When SiH3OC(CH3)(CHC(CH3)(O)) adsorbed on the Ir (111) facet is calculated with rev-vdW-DF2 (remark: a lower, chelated state may have been missed), the shortest O-Ir distance (adsorbate O, surface Ir) is 2.13 Å, the shortest C-Ir distance (adsorbate C, surface Ir) is 2.11 Å, the longest C-C bond length in the adsorbate is 1.51 Å, the maximum C-O bond length within the adsorbate is 1.43 Å, the d_O–Si of the adsorbed species is 1.70 Å and the maximum Si-H bond length within the adsorbate is 1.50 Å.